Simulation summary

## vacant O site at the 180° domain wall lying in the (100) plane of the polar o-phase (Pca2₁) of Hf0.5Zr0.5O2, with the tetragonal pattern kept and the polar layers in register, cations ordered in planes that alternate along c, charge +2, defect at (0.25, 0.75, 0.25) of the non-polar parent's cell, 3-fold O site, one defect per 51 Å² of wall, wall moving with oxygen staying in its cation tetrahedron
r2SCAN+rVV10 results
remark: not checked against measurements; depends on the cell's width
total barrier to moving the same area of domain wall with no defect present: 0.281 eV

## Hf dopant on the Al sublattice at the (21-30)-plane 180° domain wall in wurtzite AlN, an IDB* with a kink every 2½ cells, whose step moves those kinks, at -2% biaxial strain across the polar axis, charge +1, one defect per 81 Å² of wall
r2SCAN on r2SCAN+rVV10 geometries results
remark: not checked against measurements
total barrier to moving the same area of domain wall with no defect present: 1.248 eV

## substitutional gadolinium at the Hf site in the 180° polarization domain wall lying on (010) in Pca2_1 HfO2, with the tetragonal pattern reversed and the polar layers in register, which is locally Pbca, charge -1, defect at (0, 0, 0) of the non-polar parent's cell, one defect per 53 Å² of wall, wall moving with oxygen staying in its cation tetrahedron
LDA on r2SCAN+rVV10 geometries results
remark: not checked against measurements
total barrier to moving the same area of domain wall with no defect present: 1.975 eV

## Ti dopant on the Ga sublattice at the (10-10)-plane 180° domain wall in wurtzite GaN, the zigzag inversion boundary IDB*, charge +1, one defect per 99 Å² of wall, wall moving held flat
HSE06 on r2SCAN+rVV10 geometries results
remark: not checked against measurements
total barrier to moving the same area of domain wall with no defect present: 3.425 eV

## substitutional magnesium at the Hf site in the 180° polarization domain wall lying on (010) in Pca2_1 HfO2, with the tetragonal pattern reversed and the polar layers in register, which is locally Pbca, charge -2, defect at (0, 0, 0) of the non-polar parent's cell, one defect per 53 Å² of wall, wall moving with oxygen crossing the cation plane
r2SCAN+rVV10 results
remark: not checked against measurements
total barrier to moving the same area of domain wall with no defect present: 0.826 eV

## Y_Hf + V_O complex at the (010)-plane 180° domain wall in Pca2₁ orthorhombic HfO2, with the tetragonal pattern reversed and the polar layers in register, which is locally Pbca, charge +1, defect at (0, 0, 0) and (0.25, -0.25, -0.25) of the non-polar parent's cell, 3-fold O site, one defect per 53 Å² of wall, wall moving with oxygen staying in its cation tetrahedron
LDA on r2SCAN+rVV10 geometries results
remark: not checked against measurements
total barrier to moving the same area of domain wall with no defect present: 1.975 eV

## substitutional nitrogen at the O site in the 180° polarization domain wall lying on (110) in Pca2_1 Hf0.5Zr0.5O2, with the tetragonal pattern reversed and the polar layers in register, cations ordered in planes that alternate along c, charge -1, defect at (0.25, 0.75, 0.25) of the non-polar parent's cell, 3-fold O site, one defect per 74 Å² of wall, wall moving with oxygen crossing the cation plane
r2SCAN on r2SCAN+rVV10 geometries results
remark: not checked against measurements; depends on the cell's width
total barrier to moving the same area of domain wall with no defect present: 0.262 eV

## a vacancy of N at the 180° domain wall on (10-10) in wurtzite AlN, the zigzag inversion boundary IDB*, charge +1, one defect per 93 Å² of wall, wall moving held flat
r2SCAN on r2SCAN+rVV10 geometries results
remark: not checked against measurements
total barrier to moving the same area of domain wall with no defect present: 3.110 eV

## La_Zr + V_O complex at the (100)-plane 180° domain wall in Pca2₁ orthorhombic ZrO2, with the tetragonal pattern kept and the polar layers in register, charge +1, defect at (0, 0, 0) and (0.25, -0.25, 0.25) of the non-polar parent's cell, 3-fold O site, one defect per 51 Å² of wall, wall moving with oxygen staying in its cation tetrahedron
r2SCAN on r2SCAN+rVV10 geometries results
remark: not checked against measurements; depends on the cell's width
total barrier to moving the same area of domain wall with no defect present: 0.182 eV

## substitutional aluminum at the Hf site in the 180° polarization domain wall lying on (010) in Pca2_1 Hf0.5Zr0.5O2, with the tetragonal pattern kept and the polar layers in register, cations ordered in planes that alternate along c, at -2% biaxial strain across the polar axis, charge -1, defect at (0, 0, 0) of the non-polar parent's cell, one defect per 53 Å² of wall, wall moving with oxygen staying in its cation tetrahedron
HSE06 on r2SCAN+rVV10 geometries results
remark: not checked against measurements
total barrier to moving the same area of domain wall with no defect present: 0.098 eV

## substitutional boron at the Hf site in the 180° polarization domain wall lying on (010) in Pca2_1 Hf0.5Zr0.5O2, with the tetragonal pattern reversed and the polar layers in register, which is locally Pbca, cations ordered in planes that alternate along c, charge -1, defect at (0, 0, 0) of the non-polar parent's cell, one defect per 53 Å² of wall, wall moving with oxygen crossing the cation plane
PBEsol on r2SCAN+rVV10 geometries results
remark: not checked against measurements
total barrier to moving the same area of domain wall with no defect present: 0.729 eV

## substitutional lanthanum at the Hf site in the 180° polarization domain wall lying on (010) in Pca2_1 Hf0.5Zr0.5O2, with the tetragonal pattern reversed and the polar layers in register, which is locally Pbca, cations ordered in planes that alternate along c, at +1% biaxial strain across the polar axis, charge -1, defect at (0, 0, 0) of the non-polar parent's cell, one defect per 53 Å² of wall, wall moving with oxygen crossing the cation plane
HSE06 on r2SCAN+rVV10 geometries results
remark: not checked against measurements
total barrier to moving the same area of domain wall with no defect present: 0.897 eV

## vacant O site at the 180° domain wall lying in the (100) plane of the polar o-phase (Pca2₁) of HfO2, with the tetragonal pattern reversed and the polar layers in register, charge +2, defect at (0.25, 0.75, 0.25) of the non-polar parent's cell, 3-fold O site, one defect per 51 Å² of wall, wall moving with oxygen crossing the cation plane
HSE06 on r2SCAN+rVV10 geometries results
remark: not checked against measurements
total barrier to moving the same area of domain wall with no defect present: 0.097 eV

## fluorine substituted for oxygen at the 180° domain wall on the (11-20) plane of LiNbO3 (space group R3c), the Y wall, charge +1, defect at (0.875, 0.25, 0.625) of the non-polar parent's rhombohedral cell, one defect per 82 Å² of wall
r2SCAN+rVV10 results
remark: not checked against measurements
total barrier to moving the same area of domain wall with no defect present: 0.212 eV

## Al dopant on the Zn sublattice at the (11-20)-plane 180° domain wall in wurtzite ZnO, the armchair inversion boundary, charge +1, one defect per 116 Å² of wall, wall moving held flat
r2SCAN+rVV10 results
remark: not checked against measurements
total barrier to moving the same area of domain wall with no defect present: 0.975 eV

## Sc substituting for Al paired with an N vacancy at the 180° domain wall on (10-10) in wurtzite AlN, the zigzag inversion boundary IDB*, charge +1, defect at (0.333, 0.667, 0) and (-0.333, 0.333, 0) of the non-polar parent's cell, one defect per 93 Å² of wall, wall moving held flat
r2SCAN on r2SCAN+rVV10 geometries results
remark: not checked against measurements
total barrier to moving the same area of domain wall with no defect present: 3.110 eV